First-principles data

| crystal | space group | case | theory | diffusion barrier of silver vacancies along the easiest route, computed with a machine-learning force field (MLFF) [eV] |
|---|---|---|---|---|
| Ag4HgGe2S7 | Cc | ion: Ag, by: vacancy, directions: 1 | a learned potential (on structures that it relaxed and DFT didn't) | 0.42 |